Computed values

| Formula | Symmetry | Case | Theory | Remark | Highest phonon wavenumber at q = 0 (without LO–TO splitting) [cm-1] |
|---|---|---|---|---|---|
| orthorhombic HfMnW | Imma, No. 74 | - | SevenNet-0 (machine-learned potential) | without LO-TO splitting | 249 |
| rhombohedral Hf2TiMoN4 | R3m, No. 160 | - | PET-OMAD-S (machine-learned potential) | without LO-TO splitting | 581 |
| trigonal Al2AsBi | P3m1, No. 156 | - | r2SCAN meta-GGA | without LO-TO splitting | 345 |
| tetragonal RuIrCo2 | P4/mmm, No. 123 | on the lattice of TaIrCo2 | DFT (PBEsol) | without LO-TO splitting | 189 |
| HfTiO4 | P21212 | +3% shear strain between [100] and [010] | DFT (PBEsol) | without LO-TO splitting | 792 |
| CuAu-I ordered InGaAs2 | P-4m2 | +3% uniaxial strain along [110], other dimensions held | PET-OMat-S (machine-learned potential) | without LO-TO splitting | 220 |
| tetragonal TlAlAs2 | P4/mmm, No. 123 | at 4.5 GPa | PET-MAD-S 1.6 (machine-learned potential) | without LO-TO splitting | 246 |
| Bi2Se2Te | - | two-dimensional (2D) nanosheet | CHGNet 0.3.0 (machine-learned potential) | without LO-TO splitting | 104 |
| fluorite-type lanthanum dihydride | - | +1.5% uniaxial strain along [001], other dimensions held | DFT (PBE) | without LO-TO splitting | 921 |
| tetragonal Zr2PtNiGe2 | P-4m2, No. 115 | - | SevenNet-l3i5+D3(BJ) (machine-learned potential) | without LO-TO splitting | 237 |
| orthorhombic Al4SbAs3 | Amm2, No. 38 | - | DFT (PBEsol) | without LO-TO splitting | 371 |
| trigonal BaZn2P2 | P-3m1, No. 164 | - | DFT (PBEsol) | without LO-TO splitting | 297 |
| rhombohedral Al2NP | R3m, No. 160 | - | DFT (PBE) | without LO-TO splitting | 628 |
| hexagonal PbSrPt2O6 | P-6m2, No. 187 | - | DFT (PBEsol) | without LO-TO splitting | 619 |
| tetragonal BiOCl | P4/nmm | +4.5% uniaxial strain along [110] | MACE-MPA-0+D3(BJ) (machine-learned potential) | without LO-TO splitting | 449 |
| PdFe | Pm-3m | - | DFT (PBE) | not the ground state; without LO-TO splitting | 178 |